Task: estimate the DFT-r2SCAN result for the (001) surface of Zr2FeNi6 (space group C2/m).
Answer: γ_surf 2.2 J m⁻²

Task: estimate the r2SCAN+rVV10 result for orthorhombic Hg1 Tm2(210) surface (space group Pnma, no. 62).
Answer: γ_surf 1.4 J m⁻²

Task: estimate the DFT-r2SCAN result for the (101) surface of Pd2Al (space group Pnma).
Answer: γ_surf 1.7 J m⁻²

Task: estimate the DFT-r2SCAN result for trigonal O7 Rb2 Sc4(11-20) surface (space group P-31m, no. 162).
Answer: γ_surf 0.9 J m⁻²

Task: estimate the r2SCAN+rVV10 result for monoclinic Ga4 Hg1 Sb4 Te1(11-4) surface (space group Cm, no. 8).
Answer: γ_surf 0.6 J m⁻²

Task: estimate the r2SCAN+rVV10 result for orthorhombic Ca2Si(100) surface.
Answer: γ_surf 0.8 J m⁻²

Q: What does r2SCAN+rVV10 give for orthorhombic Cd1 Mg2 S2 Se1(110) surface (space group Cmc21, no. 36)?
A: The γ_surf is 0.6 J m⁻².

Task: estimate the r2SCAN+rVV10 result for tetragonal Ge1 In2 N4 Zn1(102) surface (space group I-42m, no. 121).
Answer: γ_surf 1.9 J m⁻²

Task: estimate the DFT-r2SCAN result for rhombohedral Hg4 Se5 Zn1(11-23) surface (space group R3m, no. 160).
Answer: γ_surf 0.2 J m⁻²

Task: estimate the DFT-r2SCAN result for tetragonal Mn6 Pt1 Rh1(112) surface (space group P4/mmm, no. 123).
Answer: γ_surf 1.7 J m⁻²

Q: What does DFT-r2SCAN give for the (0001) surface of CaCoIO6 (space group P312) (no spin)?
A: The γ_surf is 1.1 J m⁻².

Task: estimate the DFT-r2SCAN result for orthorhombic Ag4 S1 Te5(111) surface (space group Pmmn, no. 59).
Answer: γ_surf 0.2 J m⁻²

Task: estimate the DFT-r2SCAN result for hexagonal As1 Ti1(10-12) surface (space group P63/mmc, no. 194).
Answer: γ_surf 1.4 J m⁻²

Task: estimate the DFT-r2SCAN result for monoclinic Mo1 O6 Y2(221) surface (space group C2/c, no. 15).
Answer: γ_surf 0.9 J m⁻²

Q: What does r2SCAN+rVV10 give for orthorhombic Ga2 S2 Se2 Sr1(112) surface (space group Fddd, no. 70)?
A: The γ_surf is 0.6 J m⁻².

Task: estimate the DFT-r2SCAN result for hexagonal Cr1 Ru3(0001) surface (space group P63/mmc, no. 194).
Answer: γ_surf 2.5 J m⁻²